Calculated properties

the aqueous cleavage of the Si-H bond of Si(OH)F2-H by OH⁻, 3 further explicit waters, etchant at 1 mol/L, an alternative to the lowest path found, associative path
functional: LC-ωPBE-D3(BJ)/SMD//B3LYP-D4
remark: this method missed its lab check
Gibbs energy barrier at 25 °C (largest rise from the reactants or any minimum reached first): 93.0 kJ/mol

aqueous-phase, H₂PO₄⁻-mediated Si–N hydrolysis of the SiN_x cluster model Si(NHSiH₃)₂(NH₂)-NH₂, 3 additional explicit water molecules, 1 M etchant, associative mechanism
functional: LC-ωPBE-D3(BJ)/SMD//B3LYP-D4
remark: this method missed its lab check; ωB97M-V's Si-N barriers are far below those from measured etch rates
Gibbs energy barrier at 25 °C (largest rise from the reactants or any minimum reached first): 56.6 kJ/mol
log10 of the Eyring rate per bond in s⁻¹ (25 °C, 1 mol/L of etchant): 2.9

oxidation of the silicon–hydrogen bond of Si(OH)₂F-H with H₂O₂ in aqueous medium, 3 addl. explicit H2O, 1 M etchant, alt. path (not lowest found), stepwise oxidation
functional: PBE0-D3(BJ)/SMD//B3LYP-D4
remark: this method missed its lab check
Gibbs energy barrier at 25 °C (largest rise from the reactants or any minimum reached first): 90.9 kJ/mol

H₂O₂-induced oxidation in water of the In–As linkage in an In(OH)₂(H₂O)–AsH₂ cluster representing InAs, 3 addl. explicit H2O, 1 M etchant, alt. path (not lowest found), stepwise oxidation
functional: ωB97M-V/C-PCM//B3LYP-D4
remark: this method missed its lab check; probably too high, as this functional overestimates saddles with a long O-O bond; the metal has fewer neighbors than in many solids, so may react far more easily than its film; the metal may hold too few waters; ωB97M-V's barriers on metals are below measured ones
Gibbs energy barrier at 25 °C (largest rise from the reactants or any minimum reached first): 139.7 kJ/mol